bare Ir(111) surface, Pt atom (in C9H15Pt; bonded to 8 C) of the adsorbed product of the step Pt(MeCp)Me3 → C9H15Pt* + H* (Pt(MeCp)Me3 dissociates at a C-H bond of the ring's methyl), adsorption density 0.98 nm⁻² by PBEsol ΔSCF on r²SCAN+rVV10 geometries (remark: not checked against measurements; the product may have lower forms; a charge-transfer final state, so the main line may lie higher; less sure for a transition metal in a compound) => core-level Pt 4f7/2 binding-energy shift (relative to Pt bonded to 8 C in gaseous Pt(MeCp)Me3, after adding the adsorbate-free surface's work function) -0.08 eV
gaseous bis(acetylacetonato)platinum (Pt(acac)2), Pt atom (bonded to 4 O), isolated molecular species by r²SCAN ΔSCF on r²SCAN+rVV10 geometries (remark: its lab check passed, but lacked some of these elements; less sure for a transition metal in a compound) => core-level Pt 4f7/2 binding-energy shift (relative to Pt bonded to 8 C in gaseous Pt(MeCp)Me3) -0.68 eV, initial-state part of the Pt 4f7/2 shift (relative to Pt bonded to 8 C in gaseous Pt(MeCp)Me3) -0.65 eV, final-state (screening) part of the Pt 4f7/2 shift (relative to Pt bonded to 8 C in gaseous Pt(MeCp)Me3) -0.03 eV
bare NiSi(010), in the setting Pnma, whose b is the shortest axis, Pt atom (in C8H13Pt; bonded to 7 C, and to Si of the surface) of reacted Pt(MeCp)Me3 (split into C8H13Pt (on Si) and CH3 (on Si)), coverage 0.89 per nm² by PBEsol ΔSCF on r²SCAN+rVV10 geometries (remark: not checked against measurements; the thin slab distorts; the surface is metastable, as it has a lower form; other products may be lower; less sure for a transition metal in a compound) => core-level Pt 4f7/2 binding-energy shift (relative to Pt bonded to 8 C in gaseous Pt(MeCp)Me3, after adding the adsorbate-free surface's work function) -0.98 eV
gaseous tetrakis(trifluorophosphine)platinum (Pt(PF3)4), Pt atom (bonded to 4 P), isolated molecular species by RPBE ΔSCF on r²SCAN+rVV10 geometries (remark: its lab check passed, but lacked some of these elements; less sure for a transition metal in a compound) => core-level Pt 4f7/2 binding-energy shift (relative to Pt bonded to 8 C in gaseous Pt(MeCp)Me3) 1.49 eV
unpassivated silicon (100) in the p(2×2) tilted-dimer structure, Pt atom (in C2H6Pt; bonded to 2 C, and to 2 Si of the surface) of reacted Pt(MeCp)Me3 (split into C8H13Pt (on Si) and CH3 (on Si)), adsorption density 0.85 nm⁻² by r²SCAN ΔSCF on r²SCAN+rVV10 geometries (remark: not checked against measurements; other products may be lower; less sure for a transition metal in a compound) => core-level Pt 4f7/2 binding-energy shift (relative to Pt bonded to 8 C in gaseous Pt(MeCp)Me3) -1.17 eV, initial-state part of the Pt 4f7/2 shift (relative to Pt bonded to 8 C in gaseous Pt(MeCp)Me3) 0.93 eV, final-state (screening) part of the Pt 4f7/2 shift (relative to Pt bonded to 8 C in gaseous Pt(MeCp)Me3) -2.10 eV
bare Ru(0001) surface, Pt atom (bonded to 6 C, and to Ru of the surface) of intact adsorbed Pt(MeCp)Me3, adsorption density 0.99 nm⁻² by RPBE ΔSCF on r²SCAN+rVV10 geometries (remark: not checked against measurements; partly dissociated, with a bond stretched by over 18%; at best metastable, as a reacted form is lower; less sure for a transition metal in a compound) => core-level Pt 4f7/2 binding-energy shift (relative to Pt bonded to 8 C in gaseous Pt(MeCp)Me3, after adding the adsorbate-free surface's work function) -0.99 eV
bare W(110), Pt atom (in C8H13Pt; bonded to 4 C, and to 4 W of the surface) of reacted Pt(MeCp)Me3 (split into C8H13Pt (on W) and CH3 (on W)), coverage 0.88 per nm² by r²SCAN ΔSCF on r²SCAN+rVV10 geometries (remark: not checked against measurements; other products may be lower; less sure for a transition metal in a compound) => core-level Pt 4f7/2 binding-energy shift (relative to Pt bonded to 8 C in gaseous Pt(MeCp)Me3, after adding the adsorbate-free surface's work function) -1.48 eV, initial-state part of the Pt 4f7/2 shift (relative to Pt bonded to 8 C in gaseous Pt(MeCp)Me3, after adding the adsorbate-free surface's work function) 1.42 eV, final-state (screening) part of the Pt 4f7/2 shift (relative to Pt bonded to 8 C in gaseous Pt(MeCp)Me3, after adding the adsorbate-free surface's work function) -2.90 eV